Simulation summary

Compound, Case, Method, Remark, Isotropic ⁶⁹Ga hyperfine coupling [MHz], Principal ⁶⁹Ga hyperfine value (smallest in size) [MHz], Principal ⁶⁹Ga hyperfine value (middle in size) [MHz], Principal ⁶⁹Ga hyperfine value (largest in size) [MHz]
Ga₂O₃ (amorphous), "Ga atom (neighbours O at 1.82, 1.90, 1.92 and 1.96 Å; H at 1.75 Å; nearest metal Ga at 2.86 Å; 1.75 Å from the defect) at interstitial H (charge 0; as H on metal; nearest metals Ga at 1.8 Å, Ga at 2.2 Å, Ga at 2.6 Å, Ga at 2.8 Å and Ga at 3.4 Å)", HSE06 on r2SCAN geometries, a learned potential made the glass; this method's Ga and In couplings were 30 to 70% too small in two measured radicals; the isotropic part lacks core polarization; this form is never the stable one in HSE06, -225, -181, -245, -249
amorphous gallium-zinc oxide (5:1 Ga:Zn), "Ga atom (neighbours O at 1.81, 1.84 and 1.86 Å; nearest metal Ga at 2.73 Å; 1.86 Å from the defect) with the most spin in its sphere at an O vacancy holding one H (charge 0; as H on metal; the missing O was bonded to 2 Ga and 1 Zn; nearest metals Ga at 1.8 Å, Ga at 2.0 Å, Zn at 2.4 Å, Ga at 3.1 Å and Ga at 3.1 Å)", HSE06 on r2SCAN geometries, not checked against measurements; a learned potential made the glass; this method's Ga and In couplings were 30 to 70% too small in two measured radicals; the isotropic part lacks core polarization; this form is never the stable one in HSE06, 972, 905, 909, 1101
amorphous InGaZnO4, "Ga atom (neighbours O at 1.85, 1.87 and 1.92 Å; nearest metal Zn at 3.12 Å; 1.91 Å from the defect) with the most spin in its sphere at an O vacancy holding one H (charge 0; as H on metal; the missing O was bonded to 2 Ga and 1 Zn; nearest metals Zn at 1.8 Å, Ga at 1.9 Å, Ga at 1.9 Å, Zn at 3.2 Å and In at 3.3 Å)", LAK on r2SCAN geometries, not checked against measurements; a learned potential made the glass; it may ionize in a larger cell; the isotropic part lacks core polarization; this form is never the stable one in HSE06, 3405, 3324, 3325, 3568
amorphous gallium-zinc oxide (2:1 Ga:Zn), "Ga atom (neighbours O at 1.82, 1.84, 1.84 and 1.86 Å; nearest metal Zn at 3.19 Å; 4.67 Å from the defect) at an O vacancy (charge +1; the missing O was bonded to 2 Ga and 1 Zn; nearest metals Ga at 1.9 Å, Zn at 2.0 Å, Ga at 2.2 Å, Ga at 3.2 Å and Ga at 3.5 Å)", HSE06 on r2SCAN geometries, not checked against measurements; a learned potential made the glass; this method's Ga and In couplings were 30 to 70% too small in two measured radicals; the isotropic part lacks core polarization; this form is never the stable one in HSE06, 35.6, 33.3, 33.9, 39.4
amorphous In-Ga oxide (In:Ga = 1:5), "Ga atom (neighbours O at 1.83 and 1.85 Å; H at 1.58 Å; nearest metal In at 3.11 Å; 1.58 Å from the defect) at an O vacancy holding one H (charge 0; as H on metal; the missing O was bonded to 3 Ga; nearest metals Ga at 1.8 Å, Ga at 2.1 Å, Ga at 2.3 Å, Ga at 3.2 Å and Ga at 3.3 Å)", HSE06 on r2SCAN geometries, not checked against measurements; a learned potential made the glass; it may ionize in a larger cell; this method's Ga and In couplings were 30 to 70% too small in two measured radicals; the isotropic part lacks core polarization; this form is never the stable one in HSE06, 695, 645, 646, 794
amorphous gallium-zinc oxide (1:1 Ga:Zn), "Ga atom (neighbours O at 1.83, 1.84 and 1.91 Å; H at 1.73 Å; nearest metal Zn at 2.76 Å; 1.73 Å from the defect) at an O vacancy holding one H (charge 0; as H on metal; the missing O was bonded to 2 Ga and 1 Zn; nearest metals Ga at 1.8 Å, Ga at 2.0 Å, Zn at 2.4 Å, Ga at 3.6 Å and Ga at 3.7 Å)", LAK on r2SCAN geometries, not checked against measurements; a learned potential made the glass; the isotropic part lacks core polarization; this form is never the stable one in HSE06, 69.0, 44.0, 46.0, 117